Computed values

Q: What does PET-OMAD-S (machine-learned potential) give for AgZn5 in #216?
A: The formation energy from the elements is 0.0 eV atom⁻¹.

Task: estimate the GGA-PBEsol result for AgZn2InSe4 in #6.
Answer: calculated density 5.596 g/cc, ⟨d_NN⟩ 2.465 Å, unit-cell edge length a 6.749 Å, unit-cell edge length b 4.085 Å, cell length c 7.204 Å and β (conventional cell) 90.01 deg

Task: estimate the HSE result for ordered In0.25Ga0.75P0.5Sb0.5 in #9 (remark: doubtful: it includes the strain energy of another functional's geometry).
Answer: total-energy difference E − E(ordered Cmm2) 6.226 meV atom⁻¹

Q: What does rVV10 give for Sn3CuO4 in #38?
A: The formation energy from the elements is -1.2 eV atom⁻¹.

Task: estimate the PBEsol+SOC result for TaRhCoPt in #47.
Answer: net magnetization 0.2 μB/atom

Task: estimate the HSE result for CoWF6 in #148.
Answer: net magnetization 0.1 μB/atom

Q: What does vdW-DF give for CrN2 in #187?
A: The computed minimum vertical band gap is 0.886 eV.

Task: estimate the GGA-PBEsol result for Ba2SnTe3 in #15 (+0.75% biaxial strain in the (001) plane).
Answer: E_strained − E_unstrained 0.742 meV atom⁻¹ and average in-plane normal stress (+ tensile, − compressive) 0.439 GPa

Q: What does GGA-PBEsol give for IrNi5 in #12 (+1.6% uniaxial strain along [001])?
A: The net magnetization is 0.5 μB/atom.

Q: What does r²SCAN give for Nb2NiPt in P2/m (+1.5% biaxial strain in the (001) plane) (remark: doubtful)?
A: The longest center-to-vertex distance in the Nb coordination polyhedron is 3.008 Å.

Q: What does MACE-MPA-0 (machine-learned potential) give for Hg3Zn3S2Se4 in #8?
A: The average volume per atom is 26 Å³/atom.

Q: What does HSE12s give for YCo2As2 in #139?
A: The electronic density of states near the Fermi level (within about 0.2 eV) is 0.402 states/eV per atom, the spin polarization near the Fermi level is -17.43 % and the largest on-site spin moment is 1.693 μ_B.

Q: What does PET-OMat-S (machine-learned potential) give for MnPt4Ni4 in #139?
A: The C44 is 96.74 GPa, the Poisson's ratio (Voigt–Reuss–Hill average) is 0.323, the aggregate compressional wave velocity V_P is 4.351 km/s, the v_t (polycrystal) is 2.224 km/s and the elastic Debye temperature θ_D is 312.5 K.

Q: What does vdW-DF2 give for InAl5PSb5 in #156 (remark: without LO-TO splitting)?
A: The highest phonon wavenumber at q = 0 (without LO–TO splitting) is 386 cm-1.

Q: What does vdW-DF give for Li3MoO3H3 in #146?
A: The G_H is 19.56 GPa, the E_Hill is 51.00 GPa, the C11 is 94.84 GPa, the C12 is 34.35 GPa and the C13 is 18.77 GPa.

Task: estimate the r²SCAN result for Li2TlCl5 in #107 (remark: doubtful).
Answer: directionally averaged hole effective mass (harmonic mean) 1.292 m0

Task: estimate the HSE result for LaZnGe in #194 (remark: without LO-TO splitting).
Answer: highest phonon wavenumber at q = 0 (without LO–TO splitting) 244 cm-1

Task: estimate the HSE result for PbTiO3 in #38.
Answer: computed band gap E_g 3.1 eV

Task: estimate the r²SCAN result for ZrTi2Pt3Si3 in #156 (-1% biaxial strain in the (0001) plane).
Answer: directionally averaged hole effective mass (harmonic mean) 0.632 m0, E_strained − E_unstrained 3.696 meV atom⁻¹ and average in-plane normal stress (+ tensile, − compressive) -3.270 GPa

Task: estimate the vdW-DF2 result for TiSn2Pt2Se10 in P3m1 (-1.2% uniaxial strain along [1-100]) (remark: doubtful: the cells may differ in a second way, such as a distortion that only some of them made, so their differences needn't come from the stated change).
Answer: E_strained − E_unstrained 0.377 meV atom⁻¹ and σ (uniaxial, tension positive) -1.004 GPa

Q: What does r²SCAN give for CaLa2RhO6 in #148 (-1.5% biaxial strain in the (0001) plane) (remark: doubtful: the average over energy may be far from the value at the Fermi level itself, and can even change the other way)?
A: The electronic density of states near the Fermi level (within about 0.2 eV) is 0.493 states/eV per atom.

Task: estimate the HSE result for MnAgIn2Te4 in #121.
Answer: formation energy from the elements -0.4 eV atom⁻¹

Q: What does DFT-LDA give for Sc5Cu4Al in #123?
A: The computed band gap E_g is 0.0 eV.

Q: What does DFT-LDA give for Hg6S4SeTe in #156 (-3% uniaxial strain along [11-20])?
A: The average volume per atom is 27 Å³/atom.

Task: estimate the PET-OMat-S (machine-learned potential) result for LiNbCoAl in #216.
Answer: lowest Γ-point phonon frequency excluding acoustic modes (imaginary reported as negative) 223.8 cm-1

Task: estimate the PET-OMat-S (machine-learned potential) result for BeZn4S5 in #160.
Answer: average volume per atom 19 Å³/atom

Q: What does r²SCAN give for ScInCS in #10 (+1% uniaxial strain along [001])?
A: The longest center-to-vertex distance in the S coordination polyhedron is 2.824 Å and the average Poisson strain is -0.258 %.

Q: What does vdW-DF2 give for OCl2 in I41/amd (at 1 GPa)?
A: The m_e* is 0.43 m0.

Task: estimate the PET-MAD-S 1.6 (machine-learned potential) result for Nb2Sn3Ge in Fdd2 (-1.2% uniaxial strain along [001]).
Answer: E_strained − E_unstrained 0.135 meV atom⁻¹ and σ (uniaxial, tension positive) -0.278 GPa

Task: estimate the PET-OMat-S (machine-learned potential) result for CsAsCl6 in F-43m.
Answer: bulk modulus B 5 GPa

Q: What does r²SCAN give for ordered GaTe0.5S0.5 in #123 (on the lattice of Al2TeS)?
A: The lowest Γ-point phonon frequency excluding acoustic modes (imaginary reported as negative) is -138.6 cm-1.

Task: estimate the PBEsol+DMFT result for CoRuSb2 in P21/m.
Answer: computed band gap E_g 0.0 eV